First-principles data

At the r2SCAN+U+rVV10 level, Fr2MoOCl5 (I4mm, no. 107) shows an EFG V_zz (Fr) of 14.4 ×10²¹ V/m², an EFG asymmetry (Fr) of 0.20, an EFG V_zz (Mo) of -1.46 ×10²¹ V/m², an EFG asymmetry (Mo) of 0.00, a Mo quadrupolar coupling magnitude of 0.776 MHz and a highest ν_NQR(Mo) of 0.233 MHz.
At the r2SCAN level, Mg3Zn4 (P63/m) shows an absorption cross section per unit volume of a small sphere in water from 400 to 700 nm of 5.3 μm²/μm³ and an absorption cross section per unit volume of a small sphere in water from 700 to 1350 nm of 1.5 μm²/μm³.
At the r2SCAN level, Sr2ZnIn3 (Cm, no. 8) shows a CIE 1976 lightness of 82, an a* coordinate in CIELAB color space of -1, a colour coordinate b* of 1 and a C*_ab of 1.
At the r2SCAN shifted to the HSE06 gap level, FrCr5S8 (C2/m, no. 12) shows a calculated E_onset − E_g of 0.13 eV, an energy at which direct absorption first reaches 10 per micrometre of 2.47 eV, an α at 589 nm (direct transitions only) of 0.39 per μm and a photovoltaic efficiency limit of a 0.5 μm film from direct optical transitions of 18.1 %.
At the r2SCAN level, MgZrIr (Pnma, no. 62) shows a cell volume per atom of 18.1 Å³ per atom.
At the r2SCAN+rVV10 level, Ac2GeCl2 (P-3m1, no. 164) shows an E_above_hull of 0.0 meV per atom, a cohesive energy E_c of 4.89 eV per atom, a theoretical density of 6.32 g/cm3 and a ΔE_f with SOC of -2.010 eV per atom.
According to r2SCAN+rVV10, BaYAuSe3 (Cmcm, no. 63) has a bulk/shear modulus ratio of 2.05, a longitudinal wave velocity of 3.57 km/s, a transverse sound velocity of 1.94 km/s, an average sound velocity of 2.17 km/s, a Debye temperature θ_D of 217 K and a κ_min of 0.47 W/mK.
According to HSE06, RbBiVI6 (P312, no. 149) has a highest V on-site moment magnitude within atom-centered spheres of 2.70 Bohr magnetons.